Computed values

- La₄SbAsTe₂ in P2/m: r²SCAN+rVV10 interband ε2 (0.5 eV) 10, interband ε2 (0.75 eV) 4.8, interband ε2 (1 eV) 1.9, interband ε2 (1.25 eV) 0.98, interband ε2 (1.5 eV) 0.92, interband ε2 (2 eV) 3.8
- SrNiCu in P6̄m2: r²SCAN interband ε2 (3 eV) 11, interband ε2 (5 eV) 3.3